Computed values

When the recoil ejection of OH from the surface of rearranged form of bare monoclinic HfO2(001), then modified (added HCl: 0.9 per nm²) (1.06 nm² cell, 0 K, initial velocity along the outward normal given to the whole OH unit, which is anchored by 2 O-Hf bonds and whose O sits 0.94 Å below the top atom) is calculated with PBEsol on r2SCAN geometries (remark: not checked against measurements), the neutral OH removal energy at frozen geometry is 6.58 eV.